DFT results

Within r²SCAN with half a core hole, an O atom (of a hydroxyl; neighbours Ga at 1.87 Å (which has 4 O), Zn at 2.08 Å (4 O), Zn at 2.20 Å (4 O); H at 0.974 Å; 0.97 Å from the defect) at interstitial H (charge +1; as a hydroxyl; nearest metals Zn at 2.5 Å, Ga at 2.5 Å, Zn at 2.6 Å, Zn at 2.9 Å and Zn at 3.1 Å) in amorphous oxide of Ga and Zn in the atomic ratio 1:2 (remark: such values missed their lab check; a learned potential made the glass) is found to have a shift in the O K-edge absorption threshold with respect to the same atom without the defect of 2.35 eV and an O K-edge absorption centroid shift relative to the same atom without the defect of 1.44 eV.
Within LAK on r²SCAN geometries, In-doped GaSb (F-43m, 5.5×10²⁰ cm⁻³, 3.12% of Ga sites substituted) (periodic array of neutral dopants, at the undoped r2SCAN+rVV10 lattice, no spin-orbit coupling) (remark: not checked against measurements) is found to have an E_V(doped) − E_V(undoped) with the host cores aligned of 0.012 eV, a fraction of spectral weight preserved at the valence band edge of 99 %, a projection of the VBM state onto In of 1.0 %, an E_C(doped) − E_C(undoped) with the host cores aligned of 0.026 eV, an unfolded weight at the conduction band edge E_c of 98 % and a projection of the CBM state onto In of 0.5 %.
H3PO4-induced Si–C bond scission in Si(OH)F2–CH3 (low-k OSG cluster model) in water (3 further explicit waters, etchant at 1 mol/L, associative path) was studied in PBE0-D3(BJ)/SMD//B3LYP-D4 (remark: this method missed its lab check; the change with temperature is unreliable), where its log10 of the reaction rate per bond in 1/s from the Eyring equation at 80 °C with 1 M etchant equals -12.6 and its log10 of the reaction rate per bond in 1/s from the Eyring equation at 160 °C with 1 M etchant equals -9.9.
Substitutional boron paired with substitutional aluminum in cubic diamond (C) (charge 0, atom: C with 3 C at 1.50 to 1.52 Å and 1 Al at 1.78 Å, 1.8 Å from the defect) was studied in PBEsol ΔSCF on r²SCAN geometries (remark: such values missed their lab check; one k-point can split like atoms by about 0.3 eV), where its change in carbon 1s binding energy from its perfect-crystal value equals -2.08 eV.
Within r²SCAN on HSE06 geometries, an oxygen self-interstitial paired with hafnium incorporated on the indium sublattice in cubic In2O3 (charge 0, spin 1/2, on the In site with 6 O at a mean 2.19 Å, about C1 symmetry, nucleus: O with 3 In at 2.11 to 2.23 Å and 1 Hf at 2.16 Å, 2.49 Å from the atom with the most spin) (remark: this charge is never the stable one; in a test radical the isotropic part was over 25% off the all-electron value) is found to have a ¹⁷O isotropic hyperfine coupling constant of -8.14 MHz and a ¹⁷O anisotropic HFCC A_aniso (A∥ = A_iso + 2A_aniso) of -5.00 MHz.
Si on O's site in cubic La2O3 [Ia-3] was studied in HSE06 (remark: r2SCAN misplaces the host's 4f levels; a charge may not be stable; the host's gap may be too narrow), where its charge-state transition level (+4/+5) referenced to the VBM equals 3.08 eV, its charge-state transition level (+4/+5) under the CBM equals 1.86 eV, its charge-state transition level (+3/+4) referenced to the VBM equals 3.25 eV and its charge-state transition level (+3/+4) under the CBM equals 1.69 eV.
A Ga atom (bonded to 4 O; 2.45 Å from the defect) at interstitial H (charge +1; as a hydroxyl; nearest metals Ga at 2.4 Å, Ga at 2.4 Å, Ga at 2.5 Å, Ga at 2.9 Å and Zn at 3.1 Å) in amorphous oxide of Ga and Zn in the atomic ratio 5:1 was studied in HSE06 on r²SCAN geometries (remark: such values missed their lab check; a learned potential made the glass), where its ⁷¹Ga quadrupolar coupling constant C_Q equals 14.6 MHz.
An O atom (of a hydroxyl; neighbours Ga at 1.85 Å (which has 4 O), Zn at 1.93 Å (4 O); H at 1.012 Å; 1.01 Å from the defect) at interstitial H (charge -1; as a hydroxyl; nearest metals Ga at 2.2 Å, Ga at 2.5 Å, Zn at 2.6 Å, Zn at 2.6 Å and Zn at 2.9 Å) in amorphous oxide of Ga and Zn in the atomic ratio 1:5 was studied in HSE06 on r²SCAN geometries (remark: such values missed their lab check; a learned potential made the glass; it may ionize in a larger cell; metals trap two of the electrons, and in HSE06 such forms are almost never as stable as charge +1), where its ¹⁷O quadrupolar coupling constant C_Q equals 5.19 MHz and its quadrupolar asymmetry parameter η_Q equals 0.54.
the acid dissociation [La(C5H7O2)(H2O)7]²⁺ ⇌ [La(C5H7O2)(OH)(H2O)4]⁺ + 2 H2O + H⁺ in water (ligand, in any protonation state: acetylacetonate) was studied in ωB97M-V/C-PCM//B3LYP-D4 with no outer waters and a literature proton hydration energy (remark: the same calculation in ωB97M-V/SMD missed its lab check), where its pK_a at 25 °C equals 11.7.
Within ωB97X-D3(BJ), the transition state of the gas-phase protolysis Ti(N(CH3)2)4 + CH3CH(CH3)OH → Ti(CH3CH(CH3)O)(N(CH3)2)3 + HN(CH3)2 (singlet path) is found to have an interatomic distance R(Ti-N) of the cleaving bond of 2.10 Å, a Mayer bond order for the Ti-N bond being cleaved of 0.70, an interatomic distance R(H-O) of the cleaving bond of 1.10 Å, a Mayer bond order for the H-O bond being cleaved of 0.62, a length of the developing titanium–oxygen bond of 2.19 Å and a Mayer bond index for the forming Ti-O bond of 0.41.
one Mg atom on free-standing monolayer 1H-WSe2 with two neighbouring Se vacancies in the upper face was studied in RPBE on r²SCAN+rVV10 geometries (remark: the same calculation in r2SCAN+rVV10 missed its lab check), where its −ΔE_ads at the most stable site, relative to the free atom equals 0.73 eV, its E_TS − E_free atom for penetration through the sheet equals 2.87 eV, its ΔE at the most stable site, relative to an adatom on the defect-free sheet equals -0.78 eV and its energy at the top of the pass-through path measured from the adatom state on the pristine monolayer equals 2.82 eV.
An isolated 0.32 nm thick (11-20) slab of Pd2Si [P-62m, #189] (5 atomic layers, unlike faces with the top one Pd-terminated and cut 0.44 Å above the next Pd layer, 300 K, current along [0001]) was studied in r²SCAN (remark: not checked against measurements), where its ballistic conductance per unit width for a Fermi level shift of +0.1 eV equals 1.40 G₀/nm and its ballistic conductance per unit width for a Fermi level shift of +0.2 eV equals 1.83 G₀/nm.
Within optB88-vdW//rev-vdW-DF2, the formation of CH3N(CH2)NH2* and H* from (CH3)2NNH2* on the Mo(110) slab with EtCp preadsorbed at a surface density of 2.3 nm⁻² (1.75 nm² cell) (remark: the same calculation in rev-vdW-DF2 missed its lab check on clean surfaces' barriers; the clean surface's cell may differ in width) is found to have a difference in gas-referenced transition-state energy between the covered and clean surfaces (covered − clean) of 1.16 eV.
Within RPBE-D3(0) on r²SCAN+rVV10 geometries, one He atom on free-standing monolayer 1H-MoSe2 with O in place of one Se of the upper face (at the transition state for passing through) is found to have a magnitude of the strongest oppositely oriented atomic moment, PAW-sphere integration of 0.09 Bohr magnetons and a largest on-site moment in the PAW sphere, magnitude of 0.09 Bohr magnetons.
Within HSE06 on r²SCAN geometries, an O atom (bonded to 3 In and 1 Ga; to 3 In and 1 Zn without the defect; 3.85 Å from the defect) at an O vacancy with one H 3.9 Å away (charge +1; as H on metal; the missing O was bonded to 1 In and 3 Zn; the metals nearest to the vacant site are Zn at 2.0 Å, Zn at 2.1 Å, Zn at 2.4 Å, In at 2.5 Å and In at 3.0 Å) in amorphous In-Ga-Zn oxide (In:Ga:Zn = 3:1:1) (remark: such values missed their lab check; a learned potential made the glass) is found to have a ¹⁷O quadrupolar coupling constant C_Q of -1.54 MHz.
Within RPBE//rev-vdW-DF2, the reaction AlH3(N(CH3)3)* → AlH2(N(CH3)3)* + H* on Al-terminated RuAl(100) precovered with 2.5 (EtCp) per nm² (1.61 nm² cell) (remark: the layer rearranges into a higher form than its reference, and a lower one may exist; the search may have missed a lower arrangement of the layer; the clean surface's cell may differ in width) is found to have a difference in gas-referenced transition-state energy between the covered and clean surfaces (covered − clean) of 2.07 eV.